Simulation summary

| Compound | Symmetry | System | Theory | Remark | Formation enthalpy [eV/atom] |
|---|---|---|---|---|---|
| trigonal TaYN2 | P3m1, No. 156 | ordered, space group P3m1, 12% unlike pairs | SCAN+rVV10 | doubtful: it includes the strain energy of another functional's geometry | -1.4 |